First-principles data

r²SCAN run on Ra2LaTaO6 (space group C2/m) finished: zz component of the Ra electric-field-gradient tensor in its principal axis system = -4.87 ×10²¹ V/m², EFG asymmetry parameter η at the Ra site = 0.74, zz component of the La electric-field-gradient tensor in its principal axis system = -1.65 ×10²¹ V/m², EFG asymmetry parameter η at the La site = 0.95, absolute value of the nuclear quadrupole coupling constant of lanthanum = 8.22 MHz, highest nuclear quadrupole resonance frequency of lanthanum = 1.59 MHz
r2SCAN+rVV10 run on C8H4F3N (space group P21/c) finished: zz component of the N electric-field-gradient tensor in its principal axis system = -8.05 ×10²¹ V/m², EFG asymmetry parameter η at the N site = 0.08, absolute value of the nuclear quadrupole coupling constant of nitrogen = 3.98 MHz, highest nuclear quadrupole resonance frequency of nitrogen = 3.06 MHz
r²SCAN run on Mg3Hf2ZrN6 (space group C2/m) finished: zz component of the Hf electric-field-gradient tensor in its principal axis system = 4.75 ×10²¹ V/m², EFG asymmetry parameter η at the Hf site = 0.03, absolute value of the nuclear quadrupole coupling constant of hafnium = 387 MHz, highest nuclear quadrupole resonance frequency of hafnium = 83.0 MHz, zz component of the Zr electric-field-gradient tensor in its principal axis system = 2.45 ×10²¹ V/m², EFG asymmetry parameter η at the Zr site = 0.05
r²SCAN run on monoclinic Pd₂InTe (space group P2₁/c) finished: zz component of the In electric-field-gradient tensor in its principal axis system = 8.90 ×10²¹ V/m², EFG asymmetry parameter η at the In site = 0.25, absolute value of the nuclear quadrupole coupling constant of indium = 166 MHz, highest nuclear quadrupole resonance frequency of indium = 27.6 MHz, zz component of the Te electric-field-gradient tensor in its principal axis system = 15.7 ×10²¹ V/m², EFG asymmetry parameter η at the Te site = 0.25